{"compound": "BaBi2O6", "space_group": "Fddd", "method": "WC", "theoretical widest band gap in the vicinity of the Fermi level [eV]": 1.287, "theoretical electronic gap between occupied and empty levels [eV]": 1.287, "measured": "BaBi2O6 (P-31m): optical gap = 2.6 eV (diffuse reflectance)"}
{"compound": "SnSb4Se7", "space_group": "P21/m", "system": "neutral He interstitial defect, calculated in a cell of 48 atoms", "method": "HSE", "theoretical widest band gap in the vicinity of the Fermi level [eV]": 0.684, "theoretical electronic gap between occupied and empty levels [eV]": 0.684}
{"compound": "RbMgIrCl6", "space_group": "P312", "method": "HSE06+SOC", "theoretical widest band gap in the vicinity of the Fermi level [eV]": 3.561, "theoretical electronic gap between occupied and empty levels [eV]": 3.561}
{"compound": "chalcopyrite silver aluminum sulfide", "space_group": "I-42d", "system": "substitutional Mo on the Al site, substituted fraction x = 1/10", "method": "GGA-PBEsol", "remark": "doubtful", "theoretical widest band gap in the vicinity of the Fermi level [eV]": 1.155, "measured": "undoped AgAlS2 (chalcopyrite, I-42d): band gap = 3.13 eV"}
{"compound": "KNa2BiBr6", "space_group": "R3", "system": "neutral interstitial K, calculated in a cell of 30 atoms", "method": "r²SCAN+D3(BJ)-ATM", "theoretical widest band gap in the vicinity of the Fermi level [eV]": 2.130, "theoretical electronic gap between occupied and empty levels [eV]": 0.959}
{"compound": "TlFeF6", "space_group": "R-3", "method": "evGW0@r²SCAN", "theoretical widest band gap in the vicinity of the Fermi level [eV]": 5.083, "theoretical electronic gap between occupied and empty levels [eV]": 5.083}
{"compound": "YSc3In2N6", "space_group": "C2", "method": "r²SCAN", "theoretical widest band gap in the vicinity of the Fermi level [eV]": 1.884, "theoretical electronic gap between occupied and empty levels [eV]": 1.884}
{"compound": "Li3NbO4", "space_group": "I-43m", "system": "Fe substituting for Nb, 1 in 4", "method": "HSE", "theoretical widest band gap in the vicinity of the Fermi level [eV]": 3.202, "theoretical electronic gap between occupied and empty levels [eV]": 3.202, "total magnetic moment per cell [μ_B]": 3, "largest local magnetic moment (spin contribution) [μ_B]": 2.610}
{"compound": "indium vanadate-V", "method": "DSH", "theoretical widest band gap in the vicinity of the Fermi level [eV]": 3.743, "theoretical electronic gap between occupied and empty levels [eV]": 3.743}
{"compound": "CsRb3Zn2Sn2", "space_group": "Pm", "system": "Al substituting for Zn, 1 in 8", "method": "r²SCANh", "theoretical widest band gap in the vicinity of the Fermi level [eV]": 0.659, "theoretical electronic gap between occupied and empty levels [eV]": 0.659, "total magnetic moment per cell [μ_B]": 1, "largest local magnetic moment (spin contribution) [μ_B]": 0.059}
{"compound": "RhTaO4", "space_group": "P2/c", "system": "Ir substituting for Rh, 1 in 4", "method": "DSH", "theoretical widest band gap in the vicinity of the Fermi level [eV]": 2.604, "theoretical electronic gap between occupied and empty levels [eV]": 2.604}
{"compound": "Mg2Cd3S3Se2", "space_group": "Imm2", "system": "substitutional As on the S site (site 2 of 3), substituted fraction x = 1/9", "method": "HSE03", "theoretical widest band gap in the vicinity of the Fermi level [eV]": 1.110, "theoretical electronic gap between occupied and empty levels [eV]": 0.598, "total magnetic moment per cell [μ_B]": 1, "largest local magnetic moment (spin contribution) [μ_B]": 0.425}
{"compound": "Tl2ZrS3", "space_group": "P21/m", "system": "substitutional Ti on the Zr site, substituted fraction x = 1/4", "method": "HSE", "theoretical widest band gap in the vicinity of the Fermi level [eV]": 1.263, "theoretical electronic gap between occupied and empty levels [eV]": 1.263}
{"compound": "Na2NiVF7", "space_group": "Imma", "system": "neutral V vacancy, 44-atom cell", "method": "HSE", "remark": "not the ground state", "theoretical widest band gap in the vicinity of the Fermi level [eV]": 2.344, "theoretical electronic gap between occupied and empty levels [eV]": 2.344, "largest local magnetic moment (spin contribution) [μ_B]": 1.768}
{"compound": "Fr2LiInCl6", "space_group": "Fm-3m", "system": "neutral Li vacancy, 40-atom cell", "method": "DD-r²SCANH", "theoretical widest band gap in the vicinity of the Fermi level [eV]": 4.855, "largest local magnetic moment (spin contribution) [μ_B]": 0.072}
{"compound": "TaCoSi", "space_group": "F-43m", "system": "substitutional W on the Ta site, substituted fraction x = 1/8", "method": "TM", "theoretical widest band gap in the vicinity of the Fermi level [eV]": 1.116, "theoretical electronic gap between occupied and empty levels [eV]": 0.000}